InGaSTe [C2] by PBE → mean nearest-neighbour (NN) distance of gallium for a coordination number of 2 2.572 Å